* trigonal PbMnTeO6(11-20) slab (P312), 10.2 Å thick film: HLE16 (remark: not the ground state) E_vac − E_CBM 7.5 eV
* monoclinic Y4N2STe2(010) slab (C2/m), 7.9 Å thick film: HSEsol+SOC E_vac − E_CBM 2.7 eV
* tetragonal Cs2TeCl4Br2(100) slab (I4/mmm), 7.5 Å thick film: PBEsol+D3(BJ) E_vac − E_CBM 3.6 eV
* Mg2GeSiN4 (Pmn21), (110) surface, 8.4 Å film: r²SCAN+D3(BJ)-ATM E_vac − E_CBM 2.4 eV